Simulation summary

A (11$\bar{2}$0)-oriented surface of WC-type tantalum nitride (film 8.9 angstroms in thickness) was studied in rev-vdW-DF2 (remark: doubtful: it includes the strain energy of another functional's geometry), where its surface energy equals 3.50 J/m2. Within PBE+D3(BJ), a neutral Si monovacancy in zinc metasilicate (space group R32, No. 155) (40-atom host supercell) is found to have a largest spin moment on one atom of 0.161 μB. Al13Ge2P12As3 (space group P1) (far pair) was studied in LDA (remark: doubtful: it includes the strain energy of another functional's geometry), where its interaction energy of the pair (negative for attraction) equals -0.031 eV. Within PBEsol, a (11$\bar{2}$0)-oriented surface of Al2 N1 P1 (space group R$\bar{3}$m, No. 166) (film 6.3 angstroms in thickness) is found to have a mean distance to the nearest neighbour of 2.012 Å, a distance between the film's outermost nuclei of 6.253 Å and a shortest distance between two atoms of 1.880 Å.